First-principles data

Ta8B11 (space group Imm2, orthorhombic)
functional: DFT-r2SCAN
real part of the relative permittivity at 633 nm: 3.3
imaginary relative permittivity (2nk) at 633 nm: 22

WRu2 (space group C2/m, monoclinic)
functional: DFT-r2SCAN
real part of the relative permittivity at 633 nm: 0.77
imaginary relative permittivity (2nk) at 633 nm: 44

Sr6RhIr (space group Amm2)
functional: r2SCAN+rVV10
real part of the relative permittivity at 633 nm: -2.8
imaginary relative permittivity (2nk) at 633 nm: 13

CaRhAs (space group I4_1md, tetragonal)
functional: DFT-r2SCAN
real part of the relative permittivity at 633 nm: -3.3
imaginary relative permittivity (2nk) at 633 nm: 14

Y5CuGa4 (space group P4/mmm, tetragonal)
functional: DFT-r2SCAN
real part of the relative permittivity at 633 nm: -2.3
imaginary relative permittivity (2nk) at 633 nm: 26

La2ScMg5 (space group I4/mmm, tetragonal)
functional: DFT-r2SCAN
real part of the relative permittivity at 633 nm: -7.3
imaginary relative permittivity (2nk) at 633 nm: 20

Y3Cu2Zn7 (space group R-3m, rhombohedral)
functional: DFT-r2SCAN
real part of the relative permittivity at 633 nm: -10
imaginary relative permittivity (2nk) at 633 nm: 8.9

W2Ir5Pd (space group Amm2)
functional: DFT-r2SCAN
real part of the relative permittivity at 633 nm: 16
imaginary relative permittivity (2nk) at 633 nm: 34

SrPdCu (space group P-6m2, hexagonal)
functional: DFT-r2SCAN
real part of the relative permittivity at 633 nm: 2.7
imaginary relative permittivity (2nk) at 633 nm: 13

Mg6InSn2 (space group Immm, orthorhombic)
functional: DFT-r2SCAN
real part of the relative permittivity at 633 nm: -18
imaginary relative permittivity (2nk) at 633 nm: 31

La2IrInC (space group P4/mmm, tetragonal)
functional: DFT-r2SCAN
real part of the relative permittivity at 633 nm: -7.6
imaginary relative permittivity (2nk) at 633 nm: 16

D019 MoCo3 (space group P6_3/mmc, hexagonal)
functional: DFT-r2SCAN
real part of the relative permittivity at 633 nm: 3.4
imaginary relative permittivity (2nk) at 633 nm: 49